HfO2 (space group P4_2/nmc, No. 137) by AK13 → mean electronic relative permittivity 4.575, long-wavelength refractive index (mean over directions) 2.139, birefringence (extraordinary less ordinary index) -0.103; vs expt.: HfO2 (phase not stated): electronic permittivity 4 (from refractive index squared), refractive index 1.95 (infrared)
AlIn3S2Se4 (space group P1, No. 1) by PBEsol (remark: doubtful) → mean electronic relative permittivity 6.997, long-wavelength refractive index (mean over directions) 2.645
ordered In0.8Al0.2P (space group R3m, No. 160) by PBEsol (remark: doubtful) → mean electronic relative permittivity 10.54, long-wavelength refractive index (mean over directions) 3.247
LaLuTa2O8 (space group C2, No. 5) by PBEsol → mean electronic relative permittivity 4.794, long-wavelength refractive index (mean over directions) 2.189
CsRbCa2AsSb (space group P4mm, No. 99) by LDA → mean electronic relative permittivity 6.410, long-wavelength refractive index (mean over directions) 2.532, birefringence (extraordinary less ordinary index) -0.104, lowest optical phonon at the zone centre (negative if imaginary) 43.36 cm⁻¹
SrCaMo2O8 (space group I-4, No. 82) by PBEsol+U → mean electronic relative permittivity 3.834, long-wavelength refractive index (mean over directions) 1.958, birefringence (extraordinary less ordinary index) 0.007
Ba3Be3AsP2H3 (space group R3, No. 146) by r²SCAN+D3(BJ)-ATM → mean electronic relative permittivity 8.126, long-wavelength refractive index (mean over directions) 2.851
NaN3 (space group C2/m) by PBEsol → mean electronic relative permittivity 2.363, long-wavelength refractive index (mean over directions) 1.537; vs expt.: NaN3 (R-3m): electronic permittivity 2.2, refractive index 1.38 (in the basal plane)